## AlSb (aluminum antimonide) in F-43m, #216, bismuth on the antimony site
r2SCAN+rVV10 with HSE06 band edges results
single stable charge state of the dopant: 0.00 e

## V_O–2F complex near the interface of a-SiO2 on a-InGaZnO4, 6.3 Å into the amorphous InGaZnO4 from interface 2
r²SCAN results
remark: one site in one model; its depth differs with its charge; not checked against measurements
binding energy of 2 F relative to free atoms (positive = bound), in charge state 0 before and after: 10.13 eV